Crystal; Case; Functional; Remark; Common logarithm of the forward reaction rate coefficient (per second, from the adsorbed state) at 250 °C
OH-terminated amorphous SiO2 (4.1 OH nm⁻²); "reaction [C6H4N3]* + HfCp(NMe2)3 → NMe2* + [C6H4N3]Hf(C5H5)(NMe2)2 (HfCp(NMe2)3 = (cyclopentadienyl)tris(dimethylamido)hafnium) at a full inhibitor layer of benzotriazole (bound by benzotriazole + OH* → C6H4N3* + H2O; 2.1 per nm²), less one molecule per cell,, 1.45 nm² cell, gas at 10 Pa"; transition-state theory on rev-vdW-DF2//r²SCAN+rVV10; "not checked against measurements; an unconfirmed saddle; one patch of a glass that a learned potential made; the reference layer relaxed to a lower form; the slab has a lower form; with estimated vibrations"; 1.1
NH2/NH-terminated amorphous Si3N4 (4.3 NH2/nm², 4.3 NH/nm²); "reaction OctSH → C8H17S* + H* (by S-H scission, opening one of the surface's Si-N bonds; OctSH = 1-octanethiol), 2.33 nm² cell, gas at 10 Pa"; transition-state theory on rev-vdW-DF2//r²SCAN+rVV10; "this method missed its lab check on sticking probabilities; its edge-sharing tetrahedra may be unusually reactive; one patch of a glass that a learned potential made; the slab has a lower form; with estimated vibrations"; 2.5